Calculated properties

compound & case & method & remark & result \\
\hline
*CCHCCHCHO + *O → *CCHCCHCO + *OH on Ru(0001) & - & harmonic transition-state theory on rev-vdW-DF2 & this method missed its lab check on barriers & log10 of the forward rate constant in s⁻¹ at 200 °C, per site at unit coverages -2.0; log10 of the forward rate constant in s⁻¹ at 300 °C, per site at unit coverages 0.6; log10 of the forward rate constant in s⁻¹ at 400 °C, per site at unit coverages 2.4; log10 kb (s⁻¹ per site, unit coverages) at 300 °C 3.1 \\
the reaction SiI2CH3* → CH3* + SiI2* on Si-terminated TiSi(210) (axes b < c < a) & - & harmonic transition-state theory on optB88-vdW//rev-vdW-DF2 & the same calculation in rev-vdW-DF2 missed its lab check on barriers; further bonds break past the saddle & log10(k1/s⁻¹), forward step, T = 200 °C -5.7; log10(k1/s⁻¹), forward step, T = 300 °C -2.4; log10(k1/s⁻¹), forward step, T = 400 °C -0.1 \\
reaction Al(iPr-amd)(CH3)2* → Al(CH3)2* + iPr-amd* on Al-terminated θ-CuAl2(001) & iPr-amd: N,N'-diisopropylacetamidinate & harmonic transition-state theory on RPBE//rev-vdW-DF2 & the reactant is unbound in this method, so this means little & log10(k1/s⁻¹), forward step, T = 200 °C 13.0; log10(k1/s⁻¹), forward step, T = 300 °C 13.1; log10(k1/s⁻¹), forward step, T = 400 °C 13.1 \\
reaction Ir(Me-amd)(CO)2* → Ir(Me-amd)(CO)* + CO* on Al/Ir-terminated IrAl(110) & Me-amd: N,N'-dimethylacetamidinate & harmonic transition-state theory on RPBE//rev-vdW-DF2 & - & log10(k1/s⁻¹), forward step, T = 200 °C 13.0; log10(k1/s⁻¹), forward step, T = 300 °C 13.1; log10(k1/s⁻¹), forward step, T = 400 °C 13.1; log10 kb (s⁻¹ per site, unit coverages) at 300 °C 5.3; log10 of the reactive sticking coefficient at 300 °C -0.5 \\